## MgSiO3 glass, reaction Mg-O + H2O → Mg-OH + H-O of one molecule with one Mg-O bond, mean over 2 typical bonds
rev-vdW-DF2 on r2SCAN+rVV10 geometries results
remark: barely checked against measurements; a learned potential made the glass; probably about 0.2 eV too low, to judge by coupled cluster on molecules; the search is unsure in glasses with a metal; many such bonds gave no path; the molecule may have easier ways to react; at some sites the attacked bond doesn't fully break; at some sites the product is barely a minimum
transition-state energy (relative to the free gas and the empty glass): 0.75 eV

## indium gallium oxide (amorphous, 3 In per 1 Ga), O atom (bonded to 3 In; 2.33 Å from the defect) at interstitial H (charge +1; as a hydroxyl; nearest metals In at 2.4 Å, Ga at 2.7 Å, In at 2.7 Å, In at 2.8 Å and In at 2.9 Å)
r²SCAN results
remark: not checked against measurements; a learned potential made the glass; without the cell's charged background, about 0.2 eV higher per unit of positive charge; with the core hole its sign may differ
initial-state O 1s binding-energy shift (relative to its element's mean in the defect-free film): -0.24 eV
initial-state O 1s binding-energy shift (relative to the same atom without the defect): 0.24 eV

## 2-atom Sn nucleus on a Ta(110) substrate, lowest flat-lying form
r2SCAN+rVV10 results
shortest Sn-Sn distance within the cluster: 2.91 Å
shortest distance to a surface Ta atom: 2.82 Å
net Bader charge on the cluster: -0.63 e
net Hirshfeld spin moment on the cluster: 0.0 μB
adhesion energy against the free cluster frozen in this shape (positive if bound): 6.52 eV

## gaseous [La(OH)3]2
PBE0-D3(BJ) results
dipole moment: 0.02 D
HOMO energy: -7.82 eV
calculated HOMO-LUMO gap: 6.93 eV
zero-point energy: 192.2 kJ/mol
standard entropy at 298 K: 544 J/(mol K)
harmonic wavenumber of the strongest infrared band: 364 cm-1

## amorphous Si3N4 with 4.3 NH2 and 4.3 NH per nm², reaction C5H7O2* + H2O → Hacac + OH* at a full inhibitor layer of acetylacetone (enol) (bound by Hacac + NH2* → C5H7O2* + NH3; 3.4 per nm²), 1.16 nm² cell
rev-vdW-DF2//r2SCAN+rVV10 results
remark: r2SCAN+rVV10 missed its lab check on layers' densities and losses; a higher saddle may lie on the way; its edge-sharing tetrahedra may be unusually reactive; one patch of a glass that a learned potential made; the slab has a lower form
activation barrier (from the adsorbed state): 0.90 eV
transition-state energy (relative to the separated reactants): 0.55 eV

## O-vacancy defect in a-In-Ga-Zn-O of metal composition In:Ga:Zn = 2:3:1 (atomic), mean over O sites bonded to 3 In + 1 Zn
r²SCAN results
remark: a learned potential made the glass; not checked against measurements
energy relative to the average O site (charge +2): 0.09 eV

## clean (010) face of orthorhombic NiSi (Pnma, shortest axis b), C atom (in C8H13Pt; bonded to 3 H and C) of reacted Pt(MeCp)Me3 (split into C8H13Pt (on Si) and CH3 (on Si)), coverage 0.89 per nm²
RPBE ΔSCF on r2SCAN+rVV10 geometries results
remark: its lab check passed, but had no case like this; the thin slab distorts; the surface is metastable, as it has a lower form; other products may be lower; the hole is probably overscreened in this small cell; a charge-transfer final state, so the main line may lie higher
core-level C 1s binding energy (from the Fermi level, calibrated to one measured line): 285.86 eV

## gaseous P2, name: diphosphorus
B2GP-PLYP-D3(BJ)//ωB97X-D3(BJ) results
remark: not checked against measurements
adiabatic ionization energy: 10.38 eV
vertical electron affinity: 0.36 eV
adiabatic electron affinity: 0.56 eV
anion vertical detachment energy: 0.58 eV

## α-quartz silica, osmium substitutional on silicon (Os_Si), net spin 2 μB at charge -2 and 3 μB at charge -3
HISS results
remark: a lower electronic state was found; an unsure charge correction; such barriers missed their lab check, and real ones can be far lower
classical capture barrier from the configuration-coordinate curves (electron capture at charge -2): 0.05 eV
Marcus capture barrier (electron capture at charge -2): 0.04 eV

## a free-standing (001) film of 2 cation layers cut from monoclinic (P21/c) ZrO2, in-plane lattice relaxed, with areas as cut, bare
one-shot HSE06 on r2SCAN+rVV10 orbitals and geometries results
remark: not checked against measurements; the film left that phase as it relaxed, and what it became depends on the search
excess energy per surface area (mean of both faces, relative to the crystal): 0.672 J/m²
energy relative to the bulk monoclinic (P21/c) phase: 562.9 meV per cation

## loss of one H atom from adsorbed CH3NH2 to the surface, forming CH3NH* and H*, on Al-terminated Al3Ti(110)
harmonic transition-state theory on optB88-vdW//rev-vdW-DF2 results
remark: the same calculation in rev-vdW-DF2 missed its lab check on barriers
log10 of the forward rate constant in s⁻¹ (200 °C): 3.0
log10 of the forward rate constant in s⁻¹ (300 °C): 4.8
log10 of the forward rate constant in s⁻¹ (400 °C): 6.1
log10 of the backward rate constant in s⁻¹ (300 °C, per site at unit coverages): 1.3
log10 of the reaction probability per collision from the gas (300 °C): -3.0

## bond-breaking step that turns adsorbed CHNH into adsorbed HCN plus hydrogen adatom on Al/Co-terminated CoAl(110)
optB88-vdW//rev-vdW-DF2 results
remark: the same calculation in rev-vdW-DF2 missed its lab check
activation barrier from the adsorbed reactant: 1.34 eV

## amorphous HfO2 with 6.7 × 10¹⁴ F atoms/cm², reaction F* + RuO4 → RuO4F* (bound by one of its O in the place of that F), 1.19 nm² cell, gas at 10 Pa
transition-state theory on rev-vdW-DF2//r2SCAN+rVV10 results
remark: this method missed its lab check on sticking probabilities; one patch of a glass that a learned potential made; the product can fall back, so it assumes a further step that takes 1 s; the slab has a lower form
log10 of the net rate per site in s⁻¹, ignoring competing reactions (150 °C): -20.7
log10 of the net rate per site in s⁻¹, ignoring competing reactions (250 °C): -19.2
log10 of the net rate per site in s⁻¹, ignoring competing reactions (350 °C): -18.1
log10 of the net rate per site in s⁻¹, ignoring competing reactions (450 °C): -17.3

## hydrogen interstitial defect in a-In-Ga-O, In/Ga = 2/1, 180-atom sample no. 5
HISS results
remark: a learned potential made the glass; not checked against measurements
transition level below conduction band (+1/-1, between each charge's most stable site, counting only the hydride at -1): -0.70 eV
transition level below conduction band (+1/-1, between each charge's most stable site): -0.61 eV

## polar dissociation of an isolated Sn(O)H molecule to SnH⁺ and O⁻ by electron impact
CCSD(T)//ωB97X-D3(BJ) results
remark: not checked against measurements
thermochemical threshold energy at 0 K: 9.47 eV

## gas-phase reaction ZnCl2 + H2O2 → Zn(OOH)Cl + HCl
collision-limit rate theory on PBE0-D3(BJ)//ωB97X-D3(BJ) results
remark: the same calculation in ωB97M-V missed its lab check on rates; no saddle was found, and the real rate may be far lower
log10 of an upper bound on the rate constant in cm³ molecule⁻¹ s⁻¹ (100 °C, high-pressure limit): -21.9
log10 of an upper bound on the rate constant in cm³ molecule⁻¹ s⁻¹ (200 °C, high-pressure limit): -19.0
log10 of an upper bound on the rate constant in cm³ molecule⁻¹ s⁻¹ (300 °C, high-pressure limit): -17.2
log10 of an upper bound on the rate constant in cm³ molecule⁻¹ s⁻¹ (400 °C, high-pressure limit): -15.9

## diamond (100) surface, initially bare with (2×1) symmetric dimers, with 7.9 × 10¹⁴ H atoms/cm² adsorbed, reaction H(g) → H(surface), 1.01 nm² cell
RPBE//r2SCAN+rVV10 results
remark: r2SCAN+rVV10 missed its lab check on metals; r2SCAN+rVV10's magnetism here may be an artefact
mean reaction energy (from zero up to this coverage): -4.15 eV

## P42/nmc-phase Hf0.5Zr0.5O2 whose cation sites are 3.12% Ba and whose O sites are 1.56% vacant, the vacancies compensating the dopant, clamped to the polar phase's (001) plane at 0% biaxial strain, in its own lowest orientation, one quasi-random Zr16Hf15BaO63 cell
r2SCAN+rVV10 results
remark: the tetragonal cell is distorted, and is tetragonal only on average
effective coordination number of O: 3.3
mean bond length of O: 2.143 Å

## single Ru adatom on Mo(110) with 0.25 ML Cu substituted into the top layer
r2SCAN+rVV10 results
remark: the added element's arrangement is assumed
distance to the nearest Mo atom (at the easiest hop's saddle): 2.21 Å
height above the clean surface's outermost atom (at the easiest hop's saddle): 1.73 Å
Bader charge (at the easiest hop's saddle): -0.44 e
magnitude of its Hirshfeld spin moment (at the easiest hop's saddle): 0.24 μB

## In-Ga-Zn oxide (amorphous, 5:1:6 metal atomic ratio), O atom (bonded to 4 In; 2.85 Å from the defect) at an O vacancy (charge +2; the missing O was bonded to 3 In; nearest metals In at 2.3 Å, In at 2.5 Å, In at 3.0 Å, In at 3.2 Å and In at 3.3 Å)
r²SCAN results
remark: such values missed their lab check; a learned potential made the glass; includes a lasting rearrangement of the glass
quadrupole coupling C_Q of ¹⁷O: 5.13 MHz
field-gradient asymmetry η: 0.35

## gallium zinc oxide (amorphous, 5 Ga per 1 Zn), Ga atom (bonded to 4 O; 3.60 Å from the defect) at an O vacancy holding one H (charge -1; as H on metal; the missing O was bonded to 2 Ga and 1 Zn; nearest metals Ga at 1.2 Å, Ga at 1.8 Å, Zn at 2.5 Å, Ga at 3.3 Å and Ga at 3.3 Å)
r²SCAN results
remark: not checked against measurements; a learned potential made the glass; metals trap two of the electrons, and in HSE06 such forms are almost never as stable as charge +1; without the cell's charged background, about 0.2 eV higher per unit of positive charge; with the core hole its sign may differ
initial-state Ga 1s binding-energy shift (relative to its element's mean in the defect-free film): -0.07 eV
initial-state Ga 1s binding-energy shift (relative to the same atom without the defect): -0.26 eV

## an isolated pair of neutral Fe and Se atoms, lowest electronic state found, spin-unrestricted
scalar-relativistic CCSD(T) results
remark: unlike r2SCAN's
net number of unpaired spins (0.4 Å apart): 0.00
net number of unpaired spins (0.45 Å apart): 0.00
net number of unpaired spins (1.2 Å apart): 0.00
net number of unpaired spins (1.3 Å apart): 0.00
net number of unpaired spins (1.4 Å apart): 2

## In-Ga-Zn oxide (amorphous, 1:1:2 metal atomic ratio), O atom (bonded to 2 In and 2 Zn; 2.71 Å from the defect) at an O vacancy holding one H (charge +1; as H on metal; the missing O was bonded to 1 In, 1 Ga and 2 Zn; nearest metals Zn at 1.9 Å, Zn at 1.9 Å, In at 2.3 Å, Ga at 2.9 Å and Ga at 3.6 Å)
r²SCAN results
remark: not checked against measurements; a learned potential made the glass; without the cell's charged background, about 0.2 eV higher per unit of positive charge; with the core hole its sign may differ
initial-state O 1s binding-energy shift (relative to its element's mean in the defect-free film): 0.02 eV
initial-state O 1s binding-energy shift (relative to the same atom without the defect): 0.20 eV

## monoclinic As2Se3 (space group P21/c), Sn on As's site, on the 4e site with 3 Se neighbours at a mean 2.42 Å, with the pure elements as reservoirs
HSE results
remark: not checked against measurements
formation energy with Fermi level in mid gap: 0.03 eV
most stable charge with Fermi level in mid gap: -1 e
formation energy with Fermi level at valence band top (charge +1): -0.53 eV
formation energy with Fermi level at valence band top (charge 0): 0.22 eV
formation energy with Fermi level at valence band top (charge -1): 1.06 eV